Calculations on Ga2BN3 (Imm2) (at 5 GPa) with HSE06 hybrid DFT (remark: doubtful) yield a CBM effective mass of 0.31 m_0. With HSE06 hybrid DFT, we obtain for In8Al2P8BiSb (Pm) (+1% biaxial strain in the (010) plane) a calculated energy band gap of 0.42 eV. Calculations on Hg2Cd2SSe3 (P3m1, #156) with Stillinger-Weber (force field) (remark: without LO-TO splitting) yield a highest phonon wavenumber at q = 0 (without LO–TO splitting) of 353 1/cm. With r2SCAN meta-GGA, we obtain for wadsleyite (Mg2SiO4) (Imma) a median energy of optical excitations of 13.53 eV.